Crystal; Case; Theory; Remark; Result
gas-phase reaction Ru(iPr-amd)3 → Ru(iPr-amd)2 + iPr-amd; iPr-amd: N,N'-diisopropylacetamidinato; ωB97M(2)//PBE0-D3(BJ); not checked against measurements; bond dissociation enthalpy (BDE) at 298 K 329.6 kJ mol⁻¹
the gas-phase reaction TaF3(OH)2 → TaF3(OH) + OH; -; CCSD(T)//PBE0-D3(BJ); not checked against measurements; bond dissociation enthalpy (BDE) at 298 K 485.3 kJ mol⁻¹
gas-phase reaction YCl3(NCMe) → YCl3 + MeCN; NCMe: acetonitrile; PBE0-D3(BJ); not checked against measurements; "bond dissociation enthalpy (BDE) at 298 K 126.5 kJ mol⁻¹; ΔS_rxn at 298 K and 1 bar 121 J/(mol K)"
gas-phase reaction ZrCl3(NCO) → ZrCl3 + NCO; -; ωB97M-V//PBE0-D3(BJ); not checked against measurements; "bond dissociation enthalpy (BDE) at 298 K 480.9 kJ mol⁻¹; ΔG (298 K, 1 bar) 432 kJ mol⁻¹; ΔG (500 K, 1 bar) 398 kJ mol⁻¹; ΔG (700 K, 1 bar) 364 kJ mol⁻¹"